Computed values

Formula	System	Functional	Remark	Conduction band minimum below the vacuum level [eV]
Zn2PCl	free-standing 2D crystal, on the lattice of Zn2PBr	PBEsol	doubtful	4.20
Sb2O2ClBr	sheet	LDA	-	5.45